{"compound": "(101) surface of α-cristobalite SiO2 with a single-silanol density of 4.9 nm⁻²", "system": "C atom (in C8H21HfO4; bonded to 2 H, O and C; C-O 1.42 Å, C-C 1.51 Å; one of 3 alike) of reacted Hf(OEt)4 (turned into C8H21HfO4 (with H from the slab, on O)), coverage 0.61 per nm²", "method": "r2SCAN ΔSCF on r2SCAN+rVV10 geometries", "remark": "its lab check passed, but had no case like this; other products may be lower", "carbon 1s ionisation energy referred to the adsorbate-free surface's vacuum level after calibration against a single measured line [eV]": 291.35}